First-principles data

compound, space group, case, functional, remark, result
P substituting for Al at the Σ3 (112)[1-10] symmetric tilt grain boundary in L12 Al3Sc, -, solute concentration per unit boundary area: 1.22 nm⁻², DFT (r2SCAN), -, "shortest P-Sc distance 2.62 Å; shortest P-Al distance 2.72 Å; Bader charge of the P solute -1.94 e; expansion normal to the boundary, relative to the clean one -0.04 Å"
"Al:ZrO2 in the antipolar Pbca phase, 6.25 cation% Al, with compensating V_O on 1.56% of O sites", -, "fully relaxed Zr30Al2O63 supercell, one special quasi-random structure", r2SCAN+rVV10, not checked against measurements, energy relative to the polar Pca21 phase 8.4 meV per formula unit
rock salt AlN with B on 4.17% of the cation sites, -, "stress-free, one quasi-random Al46B2N48 cell", r2SCAN+rVV10, -, volume per cation site 16.46 Å³
CHCHC/Rh(111) adsorption system, -, -, rev-vdW-DF2, -, net Bader charge on the adsorbate -0.47 e; work function change on adsorption (one adsorbate per 1.01 nm²) -0.44 eV; highest harmonic wavenumber of the adsorbate 3023 cm-1
"indium zinc oxide (amorphous, 1 In per 3 Zn)", -, "Zn atom (bonded to 4 O; 3.64 Å from the defect) at an O vacancy holding two H (charge 0; as two H on metals; the missing O was bonded to 1 In and 3 Zn; nearest metals Zn at 1.9 Å, Zn at 2.1 Å, Zn at 2.2 Å, In at 2.3 Å and Zn at 3.0 Å)", DFT (r2SCAN), "such values missed their lab check; a learned potential made the glass; the sign means little, as η is near 1", quadrupole coupling C_Q of ⁶⁷Zn 17.5 MHz; field-gradient asymmetry η 0.99
the second transition state in the aqueous cleavage of the Si-O bond of Si(CH3)(OH)2-OSiH3 (a cluster model of a low-k organosilicate) by HF with H3PO4, -, "3 further explicit waters, etchant at 1 mol/L, its parts already together, associative path; at this point: H transfer", ωB97M-V/SMD//B3LYP-D4, -, Si-O Wiberg bond order (bond to the leaving group) 0.41; intrinsic atomic orbital charge on the central Si 1.83 e; intrinsic atomic orbital charge on the leaving O -0.92 e
cubic Si (silicon), Fd-3m, "O_i at the 30° Shockley partial, Burgers vector 1/6⟨112⟩, line along ⟨110⟩, glide plane (111), core structure: glide set, with its core atoms paired along the line, one defect per 15.4 Å of line", HSE06 on r2SCAN geometries, not checked against measurements, "most stable charge state (at the core, Fermi level at mid-gap) 0.00 e; most stable charge state (in the bulk, Fermi level at mid-gap) 0.00 e"
CCO/Ru(0001) adsorption system, -, -, rev-vdW-DF2, -, shortest bond from adsorbate C to surface Ru 2.07 Å; C-C bond length within the adsorbate 1.33 Å; C-O bond length within the adsorbate 1.17 Å
a-InGaZnO (In:Ga:Zn = 1:2:1), -, "O atom (bonded to 1 In and 2 Ga; 2.96 Å from the defect) at an O vacancy (charge +2; the missing O was bonded to 1 In and 2 Ga; nearest metals In at 1.8 Å, Ga at 2.1 Å, Ga at 2.9 Å, Zn at 3.2 Å and Ga at 3.3 Å)", HSE06 on r2SCAN geometries, such values missed their lab check; a learned potential made the glass, quadrupole coupling C_Q of ¹⁷O 5.26 MHz
a-SiO2 slab with 4.1 surface OH per nm², -, "dicarbonyl(methylcyclopentadienyl)(nitrosyl)molybdenum adsorbed, simulation cell cross-section 1.45 nm²", transition-state theory on ωB97M-V//r2SCAN+rVV10, not checked against measurements; one patch of a glass that a learned potential made; the slab has a lower form, Arrhenius activation energy of molecular desorption (250 °C) 1.24 eV; log10 of the rate constant of molecular desorption in s⁻¹ (150 °C) 4.5; log10 of the rate constant of molecular desorption in s⁻¹ (250 °C) 7.3; log10 of the rate constant of molecular desorption in s⁻¹ (350 °C) 9.2; log10 of the rate constant of molecular desorption in s⁻¹ (450 °C) 10.6
neutral Be atom interacting with a neutral Ge atom in vacuum, -, "ΔE = E_pair − ΣE_atom, lowest electronic state identified", scalar-relativistic CCSD(T), not checked against measurements, interaction energy (1.4 Å apart) 6.007 eV; interaction energy (1.5 Å apart) 3.464 eV; interaction energy (1.6 Å apart) 1.726 eV; interaction energy (1.8 Å apart) -0.219 eV
decomposition of adsorbed Si(CH3)2(OH) to adsorbed Si(CH3)2 and adsorbed OH on the W(110) surface, -, -, optB88-vdW//rev-vdW-DF2, the same calculation in rev-vdW-DF2 missed its lab check, activation barrier from the adsorbed reactant 0.68 eV